Calculated properties

low-density a-InGaZnO₄ model with ρ = 5.53 g·cm⁻³, O atom (bonded to 1 In, 1 Ga and 1 Zn; 3.97 Å from the defect) at an O vacancy (charge 0; the missing O was bonded to 3 In and 1 Ga; nearest metals In at 2.2 Å, Ga at 2.2 Å, In at 2.4 Å, In at 2.8 Å and In at 3.0 Å) | r2SCAN meta-GGA (remark: not checked against measurements; a learned potential made the glass; with the core hole its sign may differ) | initial-state O 1s binding energy relative to the average for oxygen in the defect-free film: 0.26 eV | initial-state ΔBE(O 1s) vs. the same atom without the defect: 0.64 eV